1. LiHf3Te6 (P-3m1, trigonal): the bands' velocities (r2SCAN, with PBEsol's spin-orbit correction) ħω_p (r2SCAN, incl. any SOC correction) 2.50 eV